Computed values

When the (010) WLuO₄ surface (space group #13) is calculated with r2SCAN+U, the adsorption energy of H on an anion is -0.22 eV.

We ran RPBE on the (112) surface of Sr5Ge3 (space group I4/mcm) and found that its adsorption energy of O by RPBE is -1.98 eV.

When Re₄V₃N₅ (space group #187) is calculated with PBEsol, the shear modulus is 248 GPa and the Young's modulus is 616 GPa.

We ran the study of a defect in HSE06 (with r2SCAN+rVV10's lattice and size correction) on a Hᵢ center in Sc₂O₂Te (space group #11) and found that its formation energy of interstitial H⁺ at the valence-band top, from H2 gas, by HSE06 is 1.32 eV.

When the (001) surface of KLu2CuSe4 (space group Cmcm) is calculated with r2SCAN+rVV10, the surface energy is 0.62 J/m².

We ran HSE06 on Zr₅Mg₂O₁₂ (space group #2) and found that its theoretical least direct gap is 5.45 eV and its theoretical band gap with spin-orbit coupling is 5.36 eV.

When CsCuZn2Al2Te6 (space group C2221) is calculated with HSE06+D3, the theoretical least direct gap is 1.56 eV and the density is 5.39 g/cm³.

When a neutral Co vacancy in Co2VF6 (space group P42/mnm) (Co-rich) is calculated with r2SCAN+U, the defect formation energy is 0.86 eV.

We ran r2SCAN+rVV10 on the (112̄0) CuPt-ordered In₀.₅Ga₀.₅As surface (space group #160) and found that its ionization potential is 5.10 eV.

We ran r2SCAN on the (111) surface of NiPt7 (space group Fm-3m) (remark: on the NiPt3 side of (111), O next to Ni, H to Pt) and found that its barrier to splitting adsorbed H2O in r2SCAN is 1.01 eV, its barrier to splitting gaseous H2O in r2SCAN is 0.29 eV and its transition-state energy for splitting H2O in r2SCAN is 0.29 eV.

When Pt₂₆Nd₉B₁₀ (space group #139) is calculated with r2SCAN, the bulk modulus is 167 GPa.

When H₂SiCO (space group #36) is calculated with G0W0 with the Bethe-Salpeter equation (from r2SCAN), the theoretical optical gap by G0W0 and the Bethe-Salpeter equation is 6.89 eV, the energy of the lowest direct exciton by G0W0 and the Bethe-Salpeter equation is 6.89 eV and the theoretical binding energy of the exciton that the optical gap counts is 0.68 eV.

We ran r2SCAN on the (010) Cu₃Si₂AsSe₄ surface (space group #8) and found that its surface energy is 0.33 J/m².

When Bi₂Ta₅Te₂ (space group #123) is calculated with r2SCAN+rVV10, the bulk modulus is 65 GPa.

We ran r2SCAN+rVV10 on TiAlRbO₄ (space group #82) and found that its energy of formation is -3.06 eV per atom.

When the (112) MgLi₂SiTe₄ surface (space group #121) is calculated with r2SCAN+rVV10, the surface energy is 0.51 J/m².